Calculated properties

Sc$_4$GaO [Cmcm] by r²SCAN -> ρ(300 K) for 8 nm × 8 nm wire (r2SCAN, SOC-corrected where applicable) 103.6 μΩ cm, τ$_{Drude}$(300 K) 8.9 fs, phonon-limited resistivity at 77 K from the Ziman formula (r2SCAN, including any spin-orbit correction) 16.55 μΩ cm, unscreened plasma frequency ω$_p$ from the r²SCAN functional 2.36 eV, relative increase in electron-phonon resistivity with temperature at 300 K in r²SCAN (spin-orbit correction included, if any) 0.368 % per K, resistivity along the most resistive direction divided by that along the least resistive (r²SCAN, any spin-orbit correction included) 1.85
Pr$_3$PS$_2$ [Immm] by r²SCAN -> ρ(300 K) for 8 nm × 8 nm wire (r2SCAN, SOC-corrected where applicable) 30.2 μΩ cm, τ$_{Drude}$ (300 K, r2SCAN, SOC-corrected where applicable) 9.5 fs, phonon-limited electrical resistivity at 77 K from the Ziman formula 3.12 μΩ cm, ħω_p (r2SCAN, incl. any SOC correction) 5.14 eV, relative increase in electron-phonon resistivity with temperature at 300 K in r²SCAN (spin-orbit correction included, if any) 0.364 % per K, resistivity along the most resistive direction divided by that along the least resistive (r²SCAN, any spin-orbit correction included) 1.37
ScNbTc [P4/nmm] by r²SCAN -> ρ(300 K) for 8 nm × 8 nm wire (r2SCAN, SOC-corrected where applicable) 27.0 μΩ cm, τ$_{Drude}$ (300 K, r2SCAN, SOC-corrected where applicable) 19.6 fs, phonon-limited resistivity at 77 K from the Ziman formula (r2SCAN, including any spin-orbit correction) 1.92 μΩ cm, ħω_p (r2SCAN, incl. any SOC correction) 4.01 eV, relative increase in electron-phonon resistivity with temperature at 300 K in r²SCAN (spin-orbit correction included, if any) 0.375 % per K, resistivity along the most resistive direction divided by that along the least resistive (r²SCAN, any spin-orbit correction included) 2.36
Sr$_2$MgAl$_7$ [P-4m2] by r²SCAN -> ρ(300 K) for 8 nm × 8 nm wire (r2SCAN, SOC-corrected where applicable) 33.6 μΩ cm, τ$_{Drude}$ (300 K, r2SCAN, SOC-corrected where applicable) 21.3 fs, phonon-limited resistivity at 77 K from the Ziman formula (r2SCAN, including any spin-orbit correction) 2.47 μΩ cm, ħω_p (r2SCAN, incl. any SOC correction) 3.68 eV, relative increase in electron-phonon resistivity with temperature at 300 K in r²SCAN (spin-orbit correction included, if any) 0.374 % per K, resistivity along the most resistive direction divided by that along the least resistive (r²SCAN, any spin-orbit correction included) 7.18
Sc$_2$ZrN$_3$ [P-3m1] by r²SCAN -> ρ(300 K) for 8 nm × 8 nm wire (r2SCAN, SOC-corrected where applicable) 31.3 μΩ cm, τ$_{Drude}$ (300 K, r2SCAN, SOC-corrected where applicable) 11.3 fs, phonon-limited electrical resistivity at 77 K from the Ziman formula 0.88 μΩ cm, ħω_p (r2SCAN, incl. any SOC correction) 4.91 eV, relative increase in electron-phonon resistivity with temperature at 300 K in r²SCAN (spin-orbit correction included, if any) 0.482 % per K, resistivity along the most resistive direction divided by that along the least resistive (r²SCAN, any spin-orbit correction included) 2.06
Mo2C [P-31m] by r²SCAN -> ρ(300 K) for 8 nm × 8 nm wire (r2SCAN, SOC-corrected where applicable) 58.9 μΩ cm, τ$_{Drude}$ (300 K, r2SCAN, SOC-corrected where applicable) 4.6 fs, phonon-limited resistivity at 77 K from the Ziman formula (r2SCAN, including any spin-orbit correction) 6.62 μΩ cm, ħω_p (r2SCAN, incl. any SOC correction) 4.69 eV, temperature coefficient of the phonon-limited resistivity at 300 K 0.391 % per K, resistivity along the most resistive direction divided by that along the least resistive (r²SCAN, any spin-orbit correction included) 1.03
La3Se4 [I-43d] by r²SCAN -> ρ(300 K) for 8 nm × 8 nm wire (r2SCAN, SOC-corrected where applicable) 381.8 μΩ cm, τ$_{Drude}$ (300 K, r2SCAN, SOC-corrected where applicable) 3.3 fs, phonon-limited resistivity at 77 K from the Ziman formula (r2SCAN, including any spin-orbit correction) 74.94 μΩ cm, ħω_p (r2SCAN, incl. any SOC correction) 2.03 eV, relative increase in electron-phonon resistivity with temperature at 300 K in r²SCAN (spin-orbit correction included, if any) 0.343 % per K, resistivity along the most resistive direction divided by that along the least resistive (r²SCAN, any spin-orbit correction included) 1.00
Zr$_8$N$_5$ [P-4m2] by r²SCAN -> ρ(300 K) for 8 nm × 8 nm wire (r2SCAN, SOC-corrected where applicable) 50.7 μΩ cm, τ$_{Drude}$ (300 K, r2SCAN, SOC-corrected where applicable) 8.8 fs, phonon-limited resistivity at 77 K from the Ziman formula (r2SCAN, including any spin-orbit correction) 5.99 μΩ cm, ħω_p (r2SCAN, incl. any SOC correction) 3.16 eV, relative increase in electron-phonon resistivity with temperature at 300 K in r²SCAN (spin-orbit correction included, if any) 0.421 % per K, resistivity along the most resistive direction divided by that along the least resistive (r²SCAN, any spin-orbit correction included) 1.91